Computed values

The Ta_Nb defect in L10 NbIr (1 in 16) was studied in r²SCAN+SOC, where its D(E) averaged from about 0.4 eV below to about 0.4 eV above EF equals 0.808 states/eV per atom.
the (110) Zr4AuAg surface (space group P4/mmm) (9.2 Å film) was studied in r²SCAN+D3(BJ), where its theoretical energy band gap equals 0.00 eV.
Within r2SCAN meta-GGA, Zr3Ti3Ge2Si (space group P31m) is found to have a unit-cell parameter a of 7.045 Å and a cell parameter along the c axis of 3.758 Å.
Within DFT (PBEsol), W substituting for Nb in TiNbV4 (space group F-43m) (1 in 4) is found to have a substitution energy E_sub of -0.24 eV.
Within HSE06 hybrid DFT, the (001) Pt8Te surface (space group I4/mmm) (7.9 Å film) is found to have a theoretical energy band gap of 0.00 eV.
CaAuP (space group P6_3/mmc) was studied in HSE06 hybrid DFT, where its theoretical energy separation between the highest filled and lowest empty states equals 0.068 eV.
the (10-10) La3PdSn3Ge2 surface (space group P-62m) (19.8 Å film) was studied in r2SCAN meta-GGA, where its E_vac − EF equals 2.59 eV.
A film with its surfaces parallel to the (100) planes of PtZn3 (about 8 Å thick) was studied in DFT (PBEsol) (remark: doubtful), where its D(E) averaged from about 0.2 eV below to about 0.2 eV above EF equals 0.254 states/eV per atom.
the (11-20) Ca2AsI surface (space group R-3m) (8.7 Å film) was studied in HISS+SOC, where its theoretical energy band gap equals 2.08 eV.
Within r2SCAN meta-GGA, the Sb_Pb defect (6-fold site) in shandite-type Pd3Pb2Se2 (1 in 8) is found to have a substitution energy E_sub of 0.60 eV.
CoPt8 (space group I4/mmm) was studied in DFT (PBEsol), where its formation energy per atom equals -0.03 eV/atom.
Within DFT (PBEsol), the V_N⁰ defect (site 3 of 3) in HfTi7N4 (space group Imm2) (36-atom cell) is found to have a D(E) averaged from about 0.4 eV below to about 0.4 eV above EF of 0.573 states/eV per atom.